Calculated properties

Formula; Space group; Theory; Remark; Result
MgGaAlO4; #74; PBE0@PBE; -; calculated minimum direct band gap 6.437 eV
zinc gallium telluride; #39; r2SCAN+D3(BJ); doubtful: it includes the strain energy of another functional's geometry; energy per atom referenced to the I-4 atomic arrangement 9.259 meV atom⁻¹